First-principles data

the study of adsorption in the RPA (on RPBE's orbitals and structures) predicts that the (001) face of tetragonal Ga3Ir4Zn (P4/mmm, tetragonal) has a ΔE_RPA(top − best non-top site) for CO of -0.06 eV. HSE06 gives trigonal BaMgO2 (P3121, trigonal) a magnetic moment of 0.00 μ_B/atom. r2SCAN gives CuAu-ordered InAlAs2 (P-4m2) a ρ of 4.75 g/cm3, an E_compound − E_competing phases of 14 meV/atom and an E_coh per atom of 3.43 eV/atom. r2SCAN gives hexagonal PtSn a ρ of 12.82 g/cm3, an E_compound − E_competing phases of -84 meV/atom, an E_coh per atom of 5.04 eV/atom and an electronic density of states at the Fermi level N(EF) of 0.34 per eV per atom. In experiments on it, the density is 13.18 g/cm³ (niggliite, nickeline group).